Task: estimate the r2SCAN result for Ag8CuNi (#65) ((001) biaxial strain, ε = +3%).
Answer: volume 16.2 Å³ per atom

Task: estimate the PET-OMAD-S+D3(BJ) (machine-learned potential) result for MgGa2Se4 (#166).
Answer: shear modulus (Hill average) 20.63 GPa, Young's modulus (Hill average) 53.46 GPa, elastic constant C11 84.57 GPa, elastic constant C12 39.95 GPa, elastic constant C13 19.82 GPa and elastic constant C33 70.46 GPa

Q: What does LDA give for Hf3ZrCN3 (#221)?
A: The formation energy is -1.95 eV per atom.

Task: estimate the PBEsol result for Pb2GeTe2F2 (P-4m2) (on the lattice of Ba2GeTe2F2) (remark: without LO-TO splitting).
Answer: highest zone-center phonon frequency 197 cm⁻¹